First-principles data

- Fr<sub>2</sub>NbAt<sub>6</sub> (I4/mmm, no. 139): r²SCAN+rVV10 shifted to the HSE06 gap refractive index at 589 nm (across c) 3.45, refractive index at 589 nm (along c) 4.40
- Sr<sub>6</sub>Bi<sub>3</sub>Sb (P2<sub>1</sub>/c, no. 14): r²SCAN shifted to the HSE06 gap with spin–orbit coupling refractive index at 589 nm (along b) 3.26, refractive index at 589 nm (perpendicular to the bc plane) 3.46, refractive index at 589 nm (along c) 3.57